amorphous SiO2 with 4.1 OH/nm², reaction [C2H3O2]* + Zr(NMe2)4 → NMe2* + [C2H3O2]Zr(NMe2)3 (Zr(NMe2)4 = tetrakis(dimethylamido)zirconium) at a full inhibitor layer of acetic acid (bound by AcOH + OH* → C2H3O2* + H2O; 3.4 per nm²), 1.45 nm² supercell, gas pressure 10 Pa
functional: transition-state theory on ωB97M-V//r2SCAN+rVV10
remark: not checked against measurements; from a constrained structure, not a true saddle; one patch of a glass that a learned potential made; the slab has a lower form; with estimated vibrations
Arrhenius activation energy of the reaction from the adsorbed state (250 °C): 0.17 eV
log10 of the rate constant of the reaction from the adsorbed state in s⁻¹ (250 °C): 11.4
log10 of the reverse rate constant in s⁻¹ (250 °C): 6.0
log10 of the reaction probability per collision (250 °C): -0.6

amorphous HfO2 with 6.7 OH/nm², reaction [C5H7O2]* + Ru(tmm)(CO)3 → [C5H7O2]Ru(tmm)(CO)2* + CO (Ru(tmm)(CO)3 = tricarbonyl(trimethylenemethane)ruthenium) at a full inhibitor layer of acetylacetone (enol) (bound by Hacac + OH* → C5H7O2* + H2O; 3.3 per nm²), 1.19 nm² supercell, gas pressure 10 Pa
functional: transition-state theory on HSE06-D3(BJ)//r2SCAN+rVV10
remark: not checked against measurements; one patch of a glass that a learned potential made; with estimated vibrations
Arrhenius activation energy of the reaction from the adsorbed state (250 °C): 2.27 eV
log10 of the rate constant of the reaction from the adsorbed state in s⁻¹ (250 °C): -8.7
log10 of the reverse rate constant in s⁻¹ (250 °C): 9.2
log10 of the reaction probability per collision (250 °C): -21.8

bare Ru(0001) surface, reaction [C4H11O3P]* + Ru(PhEt)(Et-chd) → [C4H11O3P]Ru(PhEt)* + Et-chd (Ru(PhEt)(Et-chd) = (1-ethyl-1,4-cyclohexadiene)(ethylbenzene)ruthenium) at a full inhibitor layer of butylphosphonic acid (bound by BuPO3H2 → PC4H10O3* + ½ H2; 5.7 per nm²), 1.57 nm² supercell, gas pressure 10 Pa
functional: transition-state theory on rev-vdW-DF2//r2SCAN+rVV10
remark: not checked against measurements; crowded by its periodic images; from a constrained structure, not a true saddle; its electronic state is in doubt; the reference layer relaxed to a lower form; with estimated vibrations
Arrhenius activation energy of the reaction from the adsorbed state (250 °C): 7.05 eV
log10 of the rate constant of the reaction from the adsorbed state in s⁻¹ (250 °C): -52.9

TiN(111), with a full layer of O in the places of the next N, and H on one O in three, reaction OH* + H2 → H* + H2O, 0.93 nm² cell, gas at 10 Pa
functional: transition-state theory on rev-vdW-DF2//r2SCAN+rVV10
remark: r2SCAN+rVV10 missed its lab check on barriers
Arrhenius activation energy of the reaction from the adsorbed state (250 °C): 2.63 eV
log10 of the rate constant of the reaction from the adsorbed state in s⁻¹ (250 °C): -14.8
log10 of the reverse rate constant in s⁻¹ (250 °C): -2.8
log10 of the reaction probability per collision (250 °C): -27.6

amorphous Si3N4 with 4.3×10¹⁴ cm⁻² NH2 and 4.3×10¹⁴ cm⁻² NH, reaction N-H* + HfCl4 → N-HfCl3* + HCl at a full inhibitor layer of CF3COOH (bound by CF3COOH + NH2* → C2O2F3* + NH3; 3.4 per nm²), less one molecule per cell,, 1.16 nm² supercell, gas pressure 10 Pa
functional: transition-state theory on ωB97M-V//r2SCAN+rVV10
remark: not checked against measurements; its edge-sharing tetrahedra may be unusually reactive; one patch of a glass that a learned potential made; the slab has a lower form; with estimated vibrations
Arrhenius activation energy of the reaction from the adsorbed state (250 °C): 1.00 eV
log10 of the rate constant of the reaction from the adsorbed state in s⁻¹ (250 °C): 3.5
log10 of the reverse rate constant in s⁻¹ (250 °C): 9.8
Arrhenius activation energy of desorption of the gaseous product (250 °C): 0.34 eV
log10 of the rate constant of desorption of the gaseous product in s⁻¹ (250 °C): 12.5
log10 of the reaction probability per collision (250 °C): -3.2

amorphous Al2O3 with 7.2 OH/nm², reaction [C6H5N]H* + Ru(EtCp)2 → [C6H5N]Ru(EtCp)* + EtCpH (Ru(EtCp)2 = bis(ethylcyclopentadienyl)ruthenium) at a full inhibitor layer of aniline (bound by aniline + OH* → C6H6N* + H2O; 4.5 per nm²), less one molecule per cell,, 1.11 nm² supercell, gas pressure 10 Pa
functional: transition-state theory on optB88-vdW//r2SCAN+rVV10
remark: not checked against measurements; a higher saddle may lie on the way; crowded by its periodic images; one patch of a glass that a learned potential made; the slab has a lower form; with estimated vibrations
Arrhenius activation energy of the reaction from the adsorbed state (250 °C): 3.71 eV
log10 of the rate constant of the reaction from the adsorbed state in s⁻¹ (250 °C): -23.9

bare Mo(110) surface, reaction MoCl5 → MoCl4* + Cl* at a full inhibitor layer of 3-hexyne (bound by hexyne → C6H9* + ½ H2; 3.3 per nm²), 1.54 nm² supercell, gas pressure 10 Pa
functional: transition-state theory on r2SCAN+rVV10
remark: not checked against measurements; each molecule is taken to wait as the bound ion; from a constrained structure, not a true saddle; the adsorbed precursor is ionized, so this holds only at about one per cell; the top may be a constrained point on the way into the layer; with estimated vibrations
Arrhenius activation energy of the reaction from the adsorbed state (400 °C): 0.50 eV
log10 of the prefactor of the reaction from the adsorbed state in s⁻¹ (400 °C): 12.2
log10 of the rate constant of the reaction from the adsorbed state in s⁻¹ (400 °C): 8.4
log10 of the forward rate per site in s⁻¹, ignoring the reverse reaction (400 °C): 4.1

bare W(110) surface, reaction [C4H9O3P]H* + HfCp2Me2 → [C4H9O3P]Hf(C5H5)2Me* + CH4 (HfCp2Me2 = bis(cyclopentadienyl)dimethylhafnium) at a full inhibitor layer of butylphosphonic acid (bound by BuPO3H2 → PC4H10O3* + ½ H2; 5.4 per nm²), less one molecule per cell,, 1.48 nm² supercell, gas pressure 10 Pa
functional: transition-state theory on rev-vdW-DF2//r2SCAN+rVV10
remark: not checked against measurements; its electronic state is in doubt; the reference layer relaxed to a lower form; with estimated vibrations
Arrhenius activation energy of the reaction from the adsorbed state (250 °C): 1.90 eV
log10 of the rate constant of the reaction from the adsorbed state in s⁻¹ (250 °C): -8.3

bare Cu(111) surface, reaction HfCl4 → HfCl3* + Cl* at a full inhibitor layer of iodoethane (bound by EtI → C2H5* + I*; 2.7 per nm²), less one molecule per cell,, 1.48 nm² supercell, gas pressure 10 Pa
functional: transition-state theory on rev-vdW-DF2//r2SCAN+rVV10
remark: not checked against measurements; with estimated vibrations
Arrhenius activation energy of the reaction from the adsorbed state (250 °C): 0.29 eV
log10 of the rate constant of the reaction from the adsorbed state in s⁻¹ (250 °C): 10.3
log10 of the reverse rate constant in s⁻¹ (250 °C): 11.6
log10 of the forward rate per site in s⁻¹, ignoring the reverse reaction (250 °C): 4.1